At the optB88-vdW//rev-vdW-DF2 level, the reaction COH* → CO* + H* on Al-terminated Al3Ti(110) (remark: the same calculation in rev-vdW-DF2 missed its lab check) shows an activation energy (E_a) relative to the adsorbed reactant state of 0.70 eV.
According to LDA, layered hexagonal GaN alloyed with In (25% of the cation sublattice), flat layers imposed (σ = 0, single SQS configuration, Ga36In12N48) (remark: the same calculation in HSE06 missed its lab check) has a computed VBM–CBM gap (counting any defect levels) of 1.10 eV.
According to transition-state theory on RPBE//r2SCAN+rVV10, the reaction Mg (adatom) + In (top layer) → Mg (top layer) + In (adatom) (an adatom's exchange into the top layer) on adsorbate-free InAs(110) (1.57 nm² surface cell) (remark: not checked against measurements) has a log10(k/s⁻¹) at 400 °C of 6.1, a log10(k/s⁻¹) at 550 °C of 7.3 and a log10(k/s⁻¹) at 700 °C of 8.1.
At the ωB97M-V without VV10//ωB97X-D3(BJ) level, gaseous BOI (name: iodooxoboron) shows an electric dipole moment of 3.37 D.